Computed values

When monoclinic BaYbI4 [P2/m] is calculated with r2SCAN+rVV10, the volume is 45 Å³ per atom.
When trigonal InGaThCl6 [P-31c] is calculated with r2SCAN+rVV10, the volume is 33 Å³ per atom.